Simulation summary

We ran r2SCAN on TiPt2Cu2 (C2/m) and found that its mean interband ε″ (800–2500 nm) is 24.
We ran r2SCAN on Sc2N (R-3m) and found that its interband ε_2 at 3 eV is 5.5 and its interband ε_2 at 5 eV is 6.1.
When Hf2Cr3Fe (C2/m) is calculated with r2SCAN, the Fermi-level density of states is 0.57 per eV per atom.
We ran r2SCAN on Sc2IrGa (P4/mmm) and found that its V_zz(Sc) is -3.54 ×10²¹ V/m², its Sc quadrupolar asymmetry parameter η_Q is 0.80, its Sc quadrupolar coupling magnitude is 18.8 MHz, its maximum scandium nuclear quadrupole resonance (NQR) frequency is 3.76 MHz, its V_zz(Ga) is -1.03 ×10²¹ V/m² and its Ga quadrupolar asymmetry parameter η_Q is 0.00.
When CeCl2F4 (P2/m) is calculated with r2SCAN+rVV10, the formation energy is -2.84 eV/atom.
We ran r2SCAN on Nb2RhGa3 (P63/mmc) and found that its calculated E_gap is 0.00 eV.
We ran r2SCAN on CaRh5As2 (Immm) and found that its calculated E_gap is 0.00 eV.
We ran r2SCAN + spin-orbit coupling on Cs4CaPb3F12 (Im-3m) and found that its r2SCAN+SOC band gap is 2.92 eV.
We ran r2SCAN on Ba2RhOF6 (Cc) and found that its average volume of barium atoms by Bader partitioning is 23.0 Å^3, its average volume of rhodium atoms by Bader partitioning is 10.8 Å^3, its average volume of oxygen atoms by Bader partitioning is 12.0 Å^3 and its average volume of fluorine atoms by Bader partitioning is 14.2 Å^3.
We ran r2SCAN+rVV10 on Cs6AuBr2Cl3 (C2/m) and found that its formation energy is -1.86 eV/atom.
When Rb2TlSb2 (C2/m) is calculated with r2SCAN+rVV10, the mean interband ε″ (800–2500 nm) is 7.3.
When Ta4V2C3As3 (C2/c) is calculated with r2SCAN, the formation energy is -0.65 eV/atom.
We ran r2SCAN on TiMnSb (Pnma) and found that its V/N is 18.3 Å³/atom.
We ran r2SCAN on CaSnGe2O6 (C2/c) and found that its electron effective mass at 4° from the c axis is 0.59 m_0, its electron mass parallel to the b-axis is 1.9 m_0 and its electron effective mass at 4° from the normal to the bc plane is 2.0 m_0.
We ran r2SCAN+rVV10 on Rb4H2ClF (P2/m) and found that its average volume of rubidium atoms by Bader partitioning is 29.8 Å^3, its average volume of hydrogen atoms by Bader partitioning is 21.7 Å^3, its average volume of chlorine atoms by Bader partitioning is 36.1 Å^3 and its average volume of fluorine atoms by Bader partitioning is 20.9 Å^3.
When VMn2Co5 (I4/mmm) is calculated with r2SCAN, the calculated E_gap is 0.00 eV.